Computed values

Within HSE06, BaSrCaSiCl2 (Imm2) is found to have a ΔE$_{mix}$ vs. Immm Ba$_2$SrSiCl$_2$ and Immm SrCa$_2$SiCl$_2$ of 12.20 meV atom⁻¹.